[LDA] Zr3SnH in Pm-3m, cubic, with the lattice vectors of Ti3SnH: density of states N(E) averaged over approximately EF ± 0.2 eV = 0.886 states/eV per atom
[LDA] BaSrCu2P2 in P-3m1: density of states N(E) averaged over approximately EF ± 0.2 eV = 0.191 states/eV per atom